crystal  system  method  effective coordination of P atoms  mean bond length of phosphorus atoms [Å]
flat-held layered hexagonal Al$_{0.75}$Sc$_{0.25}$N containing P substituents on 4.17% of anion sites  fully relaxed Al$_{36}$Sc$_{12}$P$_2$N$_{46}$ supercell, one special quasi-random structure  r2SCAN+rVV10  4.9  2.280
zinc blende Al0.75Sc0.25N with P on 2.08% of the anion sites  stress-free, one quasi-random Al36Sc12PN47 cell  r2SCAN+rVV10  4.0  2.260